{"formula": "SrSnC", "sg": "Cmmm", "xc": "r2SCAN", "density ρ [g/cm³]": 4.98, "formation energy ΔEcp relative to the most competing phases [meV per atom]": 575, "atomization energy per atom [eV/atom]": 4.18, "DOS at EF [per eV per atom]": 0.14}